Within PET-OMat-S (machine-learned potential), Ta4Nb2CN2 (C2) is found to have a formation enthalpy of -0.80 eV atom⁻¹.

LaIn3 (Pm-3m) was studied in PBE+D3(BJ) (remark: doubtful: it includes the strain energy of another functional's geometry), where its formation enthalpy equals -0.51 eV atom⁻¹. In experiments on LaIn3 (Pm-3m), the formation enthalpy is -49.94 kcal/mol, or -0.5414 eV/atom (AuCu3 type, 298 K, DTA).

InGaN2 (Cm) was studied in PW91 (remark: doubtful: it includes the strain energy of another functional's geometry), where its formation enthalpy equals -0.27 eV atom⁻¹.

A two-dimensional crystal of Bi2Br3I3 (Cm) (1 layer) was studied in r²SCAN+rVV10 (remark: doubtful: it includes the strain energy of another functional's geometry), where its formation enthalpy equals -0.86 eV atom⁻¹.

Within r²SCAN, rock-salt cesium bromide (remark: doubtful: it includes the strain energy of another functional's geometry) is found to have a formation enthalpy of -2.11 eV atom⁻¹. Experimentally, CsBr (Pm-3m) has a formation enthalpy of -405.8 kJ/mol (298 K).

Al12As9Sb2P (Pm) was studied in DFT-LDA (remark: doubtful: it includes the strain energy of another functional's geometry), where its formation enthalpy equals -0.39 eV atom⁻¹.

Bi5Sb3Te3Se3 (Cm) was studied in PET-OMAD-S+D3(BJ) (machine-learned potential), where its formation enthalpy equals -0.17 eV atom⁻¹.

Within PET-OMAD-S+D3(BJ) (machine-learned potential), CdHg2Zn3Se3Te3 (P31m) is found to have a formation enthalpy of -0.25 eV atom⁻¹.

NbTaC2 (P4/mmm) was studied in GGA-PBE, where its formation enthalpy equals -0.65 eV atom⁻¹.

GeHf3O8 (P-4m2) was studied in GGA-PBEsol, where its formation enthalpy equals -2.91 eV atom⁻¹.

A two-dimensional crystal of HfSnS2Se2 (Pm) (1 layer) was studied in PET-OMat-S+D3(BJ) (machine-learned potential), where its formation enthalpy equals -0.85 eV atom⁻¹.

Na6ZnGa2 (C2/m) was studied in RPBE (remark: doubtful: it includes the strain energy of another functional's geometry), where its formation enthalpy equals -0.01 eV atom⁻¹.

Within r²SCAN+rVV10, YScN2 (P3m1) (remark: doubtful: it includes the strain energy of another functional's geometry) is found to have a formation enthalpy of -2.13 eV atom⁻¹.

Within MACE-MPA-0 (machine-learned potential), FeCoPt2 (Cmmm) is found to have a formation enthalpy of -0.16 eV atom⁻¹.

Cs2LiGaHF5 (Cm) was studied in PET-MAD-S 1.6 (machine-learned potential), where its formation enthalpy equals -2.64 eV atom⁻¹.

GaAl2PAs2 (I-4m2) was studied in MACE-MPA-0 (machine-learned potential), where its formation enthalpy equals -0.48 eV atom⁻¹.